First-principles data

[ωB97M-V//PBE0-D3(BJ)] gas-phase reaction AuMe(PEt3) → AuMe + PEt3 (remark: this method missed its lab check): bond dissociation enthalpy at 298 K = 198.9 kJ/mol, Gibbs energy of reaction at 298 K and 1 bar = 154 kJ/mol, Gibbs energy of reaction at 500 K and 1 bar = 120 kJ/mol, Gibbs energy of reaction at 700 K and 1 bar = 88 kJ/mol
[r2SCAN+rVV10] yttrium-doped wurtzite Al₀.₆₇Sc₀.₃₃N (8.33% of cation sites), (0001) film at -3% biaxial strain, one quasi-random Al28Sc16Y4N48 cell, single domain (remark: not checked against measurements): piezoelectric constant e33 = 1.75 C/m², piezoelectric constant e31 = -0.70 C/m², piezoelectric constant e15 = -0.54 C/m², piezoelectric constant e31,f of a clamped film = -1.58 C/m²
[r2SCAN+rVV10] a 5-atom Ag cluster on bare cubic TaN(100), distorted, unreacted with the surface (remark: this method missed its lab check; a larger cell may hold a lower, longer shape; the slab's magnetism may be an artefact; a soft, vacancy-free slab, unlike the real crystal): energy of the heaped or upright form less the flat-lying form = 0.45 eV
[transition-state theory with Eckart tunneling on PW6B95-D3(BJ)//ωB97X-D3(BJ)] MoO₂Br₂ + H₂O → MoO(OH)₂Br₂ (addition, gas phase) (remark: not checked against measurements; may be far slower at low pressure): log10 of the rate constant in cm³ molecule⁻¹ s⁻¹ (100 °C, high-pressure limit) = -24.1, log10 of the rate constant in cm³ molecule⁻¹ s⁻¹ (200 °C, high-pressure limit) = -22.0, log10 of the rate constant in cm³ molecule⁻¹ s⁻¹ (300 °C, high-pressure limit) = -20.6, log10 of the rate constant in cm³ molecule⁻¹ s⁻¹ (400 °C, high-pressure limit) = -19.5
[DD-PBE0] V_O + 2H defect complex in low-density amorphous InGaZnO₄ (5.53 g cm⁻³) (remark: a learned potential made the glass; not checked against measurements): standard deviation over sites of the transition level (+2/0) = 0.16 eV, standard deviation over sites of the transition level (+2/0, after any downhill hop at each charge) = 0.16 eV
[r2SCAN+rVV10//rev-vdW-DF2] CHCHCHC(ads) → C₂H₂(ads) + CHC(ads) on mixed-terminated (Al/Rh) RhAl(110) (remark: not checked against measurements): reaction energy (each species adsorbed separately) = -0.28 eV
[RPBE//rev-vdW-DF2] SiH₂(CH₃)₂* dissociation to SiH(CH₃)₂* + H* at the (111) surface of copper (remark: the reactant is unbound in this method, so this means little): activation barrier from the adsorbed reactant = 0.12 eV
[BEEF-vdW on rev-vdW-DF2 geometries] bare Cu2O(111), ordered monolayer of the thiol C7H8S (R-SH → RS* + H*, R = benzyl, H* on a surface anion), 4.84 molecules per nm², 3 per cell (remark: not checked against measurements; a non-stoichiometric surface may be more stable; the molecules pull a cation off the surface, and may etch it): reaction energy per molecule (from the uncoated surface and the gas, negative if favourable) = -1.62 eV
[r2SCAN+rVV10] one In atom on suspended single-layer 1T-PtSe₂ with a closest-spaced pair of V_Se, one per face (remark: not checked against measurements; may not be converged; a trap on the path costs more to leave; leaving the opening costs more): barrier to pass through the sheet from where it lands = 0.66 eV
[DFT (r2SCAN)] wurtzite gallium nitride (space group #186), Ru replacing Ga, charge +1 (remark: such values missed their lab check, which had only other elements): initial-state Ga 2p binding-energy shift from the perfect crystal (mean over 5 atoms 3.2 Å from the defect's centre, the lower in value of 2 sorts there) = 0.45 eV, initial-state Ga 2p binding-energy shift from the perfect crystal (mean over 5 atoms 3.2 Å from the defect's centre, the higher in value of 2 sorts there) = 0.47 eV
[rev-vdW-DF2] TaI₄ adsorbed on the Si-terminated TaSi₂(101̄2) surface (remark: this method missed its lab check): adsorption energy (negative if bound) = -3.82 eV, formation energy (against Ta(s), HI(g) and H2(g)) = -5.87 eV
[r2SCAN-D4/SMD//B3LYP-D4] the aqueous cleavage of the Si-Si bond of SiF2-Si on an edge of a ten-atom cage cut from silicon and capped with H, as on a (100) face (a cluster model of silicon) by HF, 3 further explicit waters, etchant at 1 mol/L, associative path (remark: this method missed its lab check; B3LYP-D4 and ωB97M-V disagree, so the saddle may be misplaced): Gibbs energy barrier at 25 °C (largest rise from the reactants or any minimum reached first) = 53.6 kJ/mol, log10 of the Eyring rate per bond in s⁻¹ (25 °C, 1 mol/L of etchant) = 3.4
[r2SCAN+rVV10] Y+P co-substituted HfO₂ with the tetragonal P42/nmc structure (cation-site fractions: 9.38% Y, 9.38% P), stress-free, one quasi-random Hf26Y3P3O64 cell (remark: the tetragonal cell is distorted, and is tetragonal only on average): mean Bader charge of Y = 2.26 e, mean Bader charge of Hf = 2.73 e, mean Bader charge of P = 3.87 e, mean Bader charge of O = -1.40 e
[DD-RSH-CAM] rhombohedral aluminum fluoride, C replacing Al (remark: a charge may not be stable; the host's gap may be too wide; this method missed its lab check): transition level above valence band (+1/0) = 9.73 eV, transition level below conduction band (+1/0) = 5.79 eV, transition level above valence band (0/-1) = 9.83 eV, transition level below conduction band (0/-1) = 5.69 eV
[HSE06 + Boltzmann transport with a constant mean free path] tetragonal HfAg (space group #129), r2SCAN structure (remark: the same calculation in r2SCAN missed its lab check; a component's sign depends on the scattering that is assumed): ordinary weak-field Hall coefficient at 295 K (negative if electron-like) (field along a) = 1.23 ×10⁻¹⁰ m³/C, ordinary weak-field Hall coefficient at 295 K (negative if electron-like) (field along c) = 0.770 ×10⁻¹⁰ m³/C, ordinary weak-field Hall coefficient at 295 K (negative if electron-like) (averaged over directions) = 1.08 ×10⁻¹⁰ m³/C
[ωB97X-D3(BJ)] intermediate in the gas-phase formation of Ga(CH₃)₂I and Al(CH₃)I₂ from Ga(CH₃)₃ and AlI₃ via ligand exchange, singlet, with both the old and the new bonds: entropy at 298 K and 1 bar relative to the separated reactants = -179.2 J/(mol K), Ga-Al distance (additional bond between the two reactants) = 2.85 Å, Ga-Al Mayer bond order (additional bond between the two reactants) = 0.14, total Hirshfeld charge on the first reactant's atoms = 0.12 e